Simulation summary

formula, symmetry, case, theory, remark, work function Φ [eV]
BaZn₂AlGe, I4mm, "(100) surface plane, 11.1 Å thick film", HISS+SOC, -, 3.36
ZrNbN, P4/nmm, "(100) surface plane, 4.9 Å thick film", DFT (PBEsol), -, 3.30
Cu4Zn3Al2, P-3m1, "(10-10) surface, 10.8 Å film", r2SCAN+rVV10, -, 4.59
Nb₂PtAl₃, P6₃/mmc, "(101̄0) surface plane, 13.5 Å thick film", HSE06 hybrid DFT, -, 3.96
BaSr3Zn2, C2/m, "(110) surface, 8.6 Å film", HSEsol, -, 2.59
Ta₇Ni₆, R3̄m, "(101̄1) surface plane, 8.3 Å thick film", r2SCAN meta-GGA, -, 4.36
Mg₂RhAu, Fm3̄m, "(110) surface plane, 8.9 Å thick film", DFT (PBEsol), -, 4.24
iridium monoboride (IrB), Pnma, "(100) surface plane, 11.5 Å thick film", r2SCAN meta-GGA, -, 4.63
YbAu3, Pmmn, "(100) surface, 9.9 Å film", DFT (PBEsol), -, 4.03
Ta₂AlC, R3m, "(112̄0) surface plane, 6.1 Å thick film", DFT (PBEsol), -, 3.83
Mg₃IrAu₂, P4/mmm, "(110) surface plane, 13.4 Å thick film", DFT (PBEsol), -, 4.16
WRh, P4/mmm, "(110) surface plane, 9.7 Å thick film", r2SCAN+rVV10, -, 4.68
Sc₈Hf₂Zr, P1̄, "(110) surface plane, 8.6 Å thick film", DFT-LDA, -, 2.64
Nb₈Sn, I4/mmm, "(100) surface plane, 9.8 Å thick film", HSE06 hybrid DFT, -, 3.81
IrRh₂, -, "(001)-oriented film, t ≈ 11 Å, outermost Ir atoms replaced with Ni", HSE06 hybrid DFT, -, 4.98
Cr₂Rh₃Pt₄, C2/m, "(001) surface plane, 7.6 Å thick film", r2SCAN+rVV10, not the ground state; doubtful, 4.76
ZrPt6Zn5, Cmmm, "(010) surface, 18.0 Å film", DFT (PBEsol), -, 4.83
HfRuSi, Pnma, "(010) surface plane, 4.0 Å thick film", HSE06 hybrid DFT, -, 4.38
LaIrSn₃, I4mm, "(100) surface plane, 4.8 Å thick film", r2SCAN+SOC, -, 4.07
Hf₄Fe, -, "(100)-oriented film, t ≈ 12 Å, outermost Hf atoms replaced with Zr", DFT (PBEsol), -, 3.60
LaRhAsF, P4/nmm, "(101) surface plane, 10.9 Å thick film", HSE06 hybrid DFT, -, 2.67
Sr₂Cu, I4/mmm, "(110) surface plane, 8.0 Å thick film", r2SCAN meta-GGA, -, 2.55
Ta₅Mo, P3̄m1, "(101̄0) surface plane, 4.0 Å thick film", DFT (PBEsol), -, 4.19
Ta3CSe3, -, "neutral Ta vacancy in a sheet, 28-atom cell", DFT (PBEsol), doubtful, 4.98
Zr₂Sn, P6₃/mmc, "(101̄0) surface plane, 8.7 Å thick film", HSE06 hybrid DFT, -, 3.97
TaW₂Mo₈, C2/m, "(110) surface plane, 4.1 Å thick film", EV93, -, 3.57
TiRu₅Al₄, P4/mmm, "(110) surface plane, 4.2 Å thick film", HSE06 hybrid DFT, -, 4.64
MgRh₂Si, Fm3̄m, "(110) surface plane, 10.5 Å thick film", DFT-LDA, -, 4.63
MnHgTe₂, R3̄m, "(112̄0) surface plane, 5.7 Å thick film", HSEsol, doubtful: this k-mesh is coarse for a metal, 5.04
CaMnSb2, P4/nmm, "(100) surface, 10.7 Å film", DFT (PBEsol), not the ground state, 4.04
Ta₂Te₃, -, "neutral Ta-site vacancy (VTa) (11-fold site) in a sheet, supercell of 30 atoms", DFT-LDA, doubtful, 4.85
Mo₂CoNi₂Si₄, P3̄m1, "(112̄0) surface plane, 5.6 Å thick film", HSEsol, -, 4.33